Substitutional Cr on the W site at the 1/2⟨111⟩ 71° mixed dislocation in tungsten [Im3̄m, no. 229] (Burgers vector 1/2⟨111⟩, line along ⟨111⟩, glide plane (110), one defect per 8.2 Å of line) was studied in GGA-PBEsol, where its shortest interatomic distance to Cr in the bulk crystal equals 2.70 Å and its net charge on the chromium atom from Löwdin population analysis, in the bulk equals 0.35 e.

Within r²SCAN, substitutional Cr on the Si site at the C core of the basal 30° Shockley partial dislocation in silicon carbide [P6₃mc, no. 186] (4H polytype, Burgers vector 1/3⟨1-100⟩, line along ⟨11-20⟩, glide plane (0001), core structure: glide set, with its core atoms paired along the line, one defect per 12.3 Å of line) is found to have a nearest-neighbour distance of Cr in the bulk, charge state 0 of 1.95 Å, a net charge on the chromium atom from Löwdin population analysis, for the bulk defect with total charge 0 of 1.12 e, a Hirshfeld magnetic moment of Cr in the bulk in charge state 0 of 1.94 μ_B and a relaxation volume Ω_rel in the bulk for charge state 0 of 3.0 Å3.

Chromium replacing platinum at the 60-degree (1/2)⟨110⟩ dislocation in platinum [Fm3̄m, no. 225] (Burgers vector 1/2⟨110⟩, line along ⟨110⟩, glide plane (111), one defect per 8.3 Å of line) was studied in GGA-PBEsol, where its shortest interatomic distance to Cr at the core equals 2.66 Å, its Löwdin atomic charge of Cr at the dislocation core equals 0.42 e, its Hirshfeld magnetic moment of Cr at the dislocation core equals 2.19 μ_B, its separation between the most favourable binding site and the centre of the dislocation core equals 5.3 Å and its ΔV/V (Voronoi) of its most favorable site in the clean core equals -1.1 %.